{"compound": "Mo", "space_group": "Im-3m", "system": "step along [0-11] (that of faces tilted towards (100)) on the (211) surface, unreconstructed, one layer high", "method": "PBEsol", "remark": "not checked against measurements; not resolved from the numerical error", "step-step interaction coefficient A (energy per unit length A/w², terrace width w) [meV Å]": -293}